Computed values

r2SCAN+rVV10 with HSE06 band edges gives the NaBr(100)/KNdTe2(10-14) interface (remark: 4f levels left out) a valence band offset E_v(NaBr) − E_v(KNdTe2) of -2.69 eV and a conduction band offset E_c(NaBr) − E_c(KNdTe2) of 1.06 eV.
r2SCAN+rVV10 with HSE06 band edges gives the LiCl(100)/AgYTe2(001) interface a valence band offset E_v(LiCl) − E_v(AgYTe2) of -3.46 eV and a conduction band offset E_c(LiCl) − E_c(AgYTe2) of 3.00 eV.
r2SCAN+rVV10 with HSE06 band edges predicts that the polar orthorhombic ZrO2(210)/CsS(011) interface has a valence band offset E_v(ZrO2) − E_v(CsS) of -2.38 eV and a conduction band offset E_c(ZrO2) − E_c(CsS) of 0.418 eV.
r2SCAN+rVV10 with HSE06 band edges gives the TlErS2(0001)/CaF2(111) interface (remark: 4f levels left out) a valence band offset E_v(TlErS2) − E_v(CaF2) of 5.70 eV and a conduction band offset E_c(TlErS2) − E_c(CaF2) of -1.98 eV.
r2SCAN+rVV10 with HSE06 band edges predicts that the SnO2(100)/CaCrO4(100) interface has a valence band offset E_v(SnO2) − E_v(CaCrO4) of 0.0293 eV and a conduction band offset E_c(SnO2) − E_c(CaCrO4) of -0.677 eV.
r2SCAN+rVV10 with HSE06 band edges predicts that the SnO2(110)/InOF(011) interface has a valence band offset E_v(SnO2) − E_v(InOF) of -0.298 eV and a conduction band offset E_c(SnO2) − E_c(InOF) of -0.589 eV.
r2SCAN+rVV10 with HSE06 band edges predicts that the ZnTe(110)/BaSnO3(100) interface has a valence band offset E_v(ZnTe) − E_v(BaSnO3) of 2.53 eV and a conduction band offset E_c(ZnTe) − E_c(BaSnO3) of 1.98 eV.
r2SCAN+rVV10 with HSE06 band edges gives the CaMg2N2(0001)/RbHoSe2(0001) interface, coincidence cell 2 (remark: 4f levels left out) a valence band offset E_v(CaMg2N2) − E_v(RbHoSe2) of -1.82 eV and a conduction band offset E_c(CaMg2N2) − E_c(RbHoSe2) of -1.08 eV.